Simulation summary

HfO2 (#137) | DFT-PBEsol | mean relative phonon linewidth at 300 K (BTE, PBEsol): 6.8 % | PBEsol lattice thermal conductivity along the least conductive direction at 300 K: 3.54 W/m-K | lattice thermal conductivity anisotropy ratio (max/min) at 300 K in PBEsol: 1.3 | phonon thermal conductivity κph in the best heat-conducting direction at 300 K (Boltzmann transport, PBEsol functional): 4.44 W/m-K | PBEsol BTE phonon MFP at 50% thermal conductivity accumulation at 300 K: 1.8 nm | average lattice thermal conductivity of the isotopically pure crystal at 300 K (BTE, PBEsol): 4.14 W/m-K
ThSe2 (Pnma) | DFT-PBEsol | mean relative phonon linewidth at 300 K (BTE, PBEsol): 2.2 % | PBEsol lattice thermal conductivity along the least conductive direction at 300 K: 1.36 W/m-K | lattice thermal conductivity anisotropy ratio (max/min) at 300 K in PBEsol: 1.4 | phonon thermal conductivity κph in the best heat-conducting direction at 300 K (Boltzmann transport, PBEsol functional): 1.85 W/m-K | PBEsol BTE phonon MFP at 50% thermal conductivity accumulation at 300 K: 17.5 nm | average lattice thermal conductivity of the isotopically pure crystal at 300 K (BTE, PBEsol): 1.60 W/m-K
SrZnPF (P4/nmm) | DFT-PBEsol | mean relative phonon linewidth at 300 K (BTE, PBEsol): 2.1 % | PBEsol lattice thermal conductivity along the least conductive direction at 300 K: 4.30 W/m-K | lattice thermal conductivity anisotropy ratio (max/min) at 300 K in PBEsol: 1.5 | phonon thermal conductivity κph in the best heat-conducting direction at 300 K (Boltzmann transport, PBEsol functional): 6.52 W/m-K | PBEsol BTE phonon MFP at 50% thermal conductivity accumulation at 300 K: 29.6 nm | average lattice thermal conductivity of the isotopically pure crystal at 300 K (BTE, PBEsol): 5.86 W/m-K
omeiite (OsAs2) | DFT-PBEsol | mean relative phonon linewidth at 300 K (BTE, PBEsol): 0.4 % | PBEsol lattice thermal conductivity along the least conductive direction at 300 K: 29.80 W/m-K | lattice thermal conductivity anisotropy ratio (max/min) at 300 K in PBEsol: 1.1 | phonon thermal conductivity κph in the best heat-conducting direction at 300 K (Boltzmann transport, PBEsol functional): 32.41 W/m-K | PBEsol BTE phonon MFP at 50% thermal conductivity accumulation at 300 K: 81.3 nm | average lattice thermal conductivity of the isotopically pure crystal at 300 K (BTE, PBEsol): 31.75 W/m-K